When CaCu (Cmcm) is calculated with SevenNet-l3i5 (machine-learned potential) (remark: without LO-TO splitting), the highest-frequency Γ mode without LO–TO splitting is 187 cm⁻¹. We ran SevenNet-l3i5 (machine-learned potential) on Lu2B (R-3m, no. 166) (using the Gd2B cell parameters) (remark: without LO-TO splitting) and found that its highest-frequency Γ mode without LO–TO splitting is 331 cm⁻¹. We ran PET-OMAD-S (machine-learned potential) on Ga5In2P7 (R3m, no. 160) (remark: without LO-TO splitting) and found that its highest-frequency Γ mode without LO–TO splitting is 372 cm⁻¹. We ran GGA-PBEsol on PbSnAg2Br6 (Cm, no. 8) ((001)-plane biaxial strain: -1%) (remark: without LO-TO splitting) and found that its highest-frequency Γ mode without LO–TO splitting is 159 cm⁻¹.